Computed values

Crystal  Space group  Theory  Result
In$_{2}$LaMg  P4/mmm  r²SCAN  quadrupole coupling size (Mg) 2.58 MHz; highest NQR line (Mg) 0.774 MHz; field gradient Vzz (In) 12.1 ×10²¹ V/m²; field gradient's asymmetry (In) 0.81; quadrupole coupling size (In) 227 MHz; highest NQR line (In) 35.7 MHz
CuSbSe$_{3}$Sr  P2$_{1}$/m  r2SCAN+rVV10  quadrupole coupling size (Cu) 10.3 MHz; highest NQR line (Cu) 5.18 MHz; field gradient Vzz (Sb) -5.55 ×10²¹ V/m²; field gradient's asymmetry (Sb) 0.22; quadrupole coupling size (Sb) 72.9 MHz; highest NQR line (Sb) 21.7 MHz
Li2AgBrCl2  Cmc21  r²SCAN  quadrupole coupling size (Cl) 6.66 MHz; highest NQR line (Cl) 3.33 MHz
S$_{2}$SbTi  C2/c  r²SCAN  quadrupole coupling size (Sb) 379 MHz; highest NQR line (Sb) 113 MHz; field gradient Vzz (S) 5.87 ×10²¹ V/m²; field gradient's asymmetry (S) 0.05; quadrupole coupling size (S) 9.85 MHz; highest NQR line (S) 4.93 MHz
TiV$_{4}$W$_{3}$  P4/mmm  r²SCAN  quadrupole coupling size (V) 2.19 MHz; highest NQR line (V) 0.420 MHz
CrCs$_{2}$RhS$_{4}$  C2/c  r2SCAN+rVV10  quadrupole coupling size (Cr) 20.0 MHz; highest NQR line (Cr) 10.7 MHz; field gradient Vzz (Rh) 10.8 ×10²¹ V/m²; field gradient's asymmetry (Rh) 0.72
O$_{3}$SrZr  R$\bar{3}$c  r²SCAN  quadrupole coupling size (Zr) 9.58 MHz; highest NQR line (Zr) 2.88 MHz; field gradient Vzz (O) 1.44 ×10²¹ V/m²; field gradient's asymmetry (O) 0.65; quadrupole coupling size (O) 0.889 MHz; highest NQR line (O) 0.249 MHz
InTa6Cl18  R-3  r²SCAN  quadrupole coupling size (Ta) 993 MHz; highest NQR line (Ta) 213 MHz
Au$_{2}$BaBi$_{4}$  P4$_{2}$/mnm  r2SCAN+rVV10  quadrupole coupling size (Bi) 346 MHz; highest NQR line (Bi) 56.9 MHz
SmCoAsO  P4/nmm  r²SCAN  quadrupole coupling size (As) 4.91 MHz; highest NQR line (As) 2.46 MHz; field gradient Vzz (O) 1.28 ×10²¹ V/m²; field gradient's asymmetry (O) 0.00; quadrupole coupling size (O) 0.790 MHz; highest NQR line (O) 0.237 MHz
Sr2Rh3Bi4  Fmmm  r2SCAN+rVV10  quadrupole coupling size (Bi) 457 MHz; highest NQR line (Bi) 75.9 MHz
AuBr$_{2}$Rb  R$\bar{3}$m  r2SCAN+rVV10  quadrupole coupling size (Br) 262 MHz; highest NQR line (Br) 131 MHz
Co$_{2}$EuSi$_{2}$  I4/mmm  r²SCAN  quadrupole coupling size (Co) 34.7 MHz; highest NQR line (Co) 7.44 MHz; field gradient Vzz (Si) 2.94 ×10²¹ V/m²; field gradient's asymmetry (Si) 0.00
Ta4CoSi  I422  r²SCAN  quadrupole coupling size (Co) 17.8 MHz; highest NQR line (Co) 3.81 MHz; field gradient Vzz (Si) 1.52 ×10²¹ V/m²; field gradient's asymmetry (Si) 0.00
Ba2Pd2GaAl  Ibam  r2SCAN+rVV10  quadrupole coupling size (Pd) 18.6 MHz; highest NQR line (Pd) 5.57 MHz; field gradient Vzz (Ga) -4.07 ×10²¹ V/m²; field gradient's asymmetry (Ga) 0.55; quadrupole coupling size (Ga) 16.8 MHz; highest NQR line (Ga) 8.84 MHz
NNiPSr  P4/nmm  r²SCAN  quadrupole coupling size (N) 1.09 MHz; highest NQR line (N) 0.816 MHz
Cl$_{6}$LiPdRb  P312  r2SCAN+rVV10  quadrupole coupling size (Li) 0.024 MHz; highest NQR line (Li) 0.012 MHz; field gradient Vzz (Cl) 27.3 ×10²¹ V/m²; field gradient's asymmetry (Cl) 0.15; quadrupole coupling size (Cl) 53.9 MHz; highest NQR line (Cl) 27.0 MHz
Br$_{4}$InV  C2/m  r2SCAN+U+rVV10  quadrupole coupling size (V) 0.598 MHz; highest NQR line (V) 0.117 MHz
MnTiWO6  P-31c  r2SCAN+U  quadrupole coupling size (O) 1.53 MHz; highest NQR line (O) 0.418 MHz
GdO$_{3}$V  Pc  r2SCAN+U  quadrupole coupling size (V) 10.2 MHz; highest NQR line (V) 2.19 MHz
AlAuNiZr  P$\bar{6}$m2  r²SCAN  quadrupole coupling size (Al) 13.9 MHz; highest NQR line (Al) 4.16 MHz
CuMoPt$_{14}$  P4/mmm  r²SCAN  quadrupole coupling size (Cu) 4.06 MHz; highest NQR line (Cu) 2.03 MHz
ScAu8Al2  C2/m  r²SCAN  quadrupole coupling size (Al) 3.69 MHz; highest NQR line (Al) 1.10 MHz
CoF$_{6}$MnZn  P$\bar{3}$1c  r2SCAN+U  quadrupole coupling size (Co) 98.5 MHz; highest NQR line (Co) 21.1 MHz; field gradient Vzz (Mn) 0.36 ×10²¹ V/m²; field gradient's asymmetry (Mn) 0.00; quadrupole coupling size (Mn) 2.91 MHz; highest NQR line (Mn) 0.873 MHz
BaCuGe  P2$_{1}$3  r²SCAN  quadrupole coupling size (Cu) 30.9 MHz; highest NQR line (Cu) 15.5 MHz; field gradient Vzz (Ge) 1.67 ×10²¹ V/m²; field gradient's asymmetry (Ge) 0.00; quadrupole coupling size (Ge) 7.90 MHz; highest NQR line (Ge) 1.32 MHz
Ga₃CoEr₈  P6₃mc  r²SCAN  quadrupole coupling size (Ga) 14.5 MHz; highest NQR line (Ga) 7.70 MHz
KPbVCl6  P312  r2SCAN+U+rVV10  quadrupole coupling size (Cl) 15.2 MHz; highest NQR line (Cl) 8.74 MHz
La(SeH)2Cl  P21/m  r²SCAN  quadrupole coupling size (Cl) 7.92 MHz; highest NQR line (Cl) 4.10 MHz
ordered Mg$_{1.5}$Zn$_{0.5}$Ga  Ibam  r²SCAN  quadrupole coupling size (Ga) 19.5 MHz; highest NQR line (Ga) 9.79 MHz
BaO$_{8}$Si$_{3}$Zn  P$\bar{1}$  r²SCAN  quadrupole coupling size (Zn) 13.8 MHz; highest NQR line (Zn) 3.73 MHz
KVH2Cl8  P-1  r2SCAN+rVV10  quadrupole coupling size (V) 1.52 MHz; highest NQR line (V) 0.320 MHz; field gradient Vzz (H) 2.14 ×10²¹ V/m²; field gradient's asymmetry (H) 0.02; quadrupole coupling size (H) 0.148 MHz; highest NQR line (H) 0.112 MHz
Ba$_{4}$LuO$_{12}$Re$_{2}$  R$\bar{3}$m  r²SCAN  quadrupole coupling size (Re) 100 MHz; highest NQR line (Re) 30.0 MHz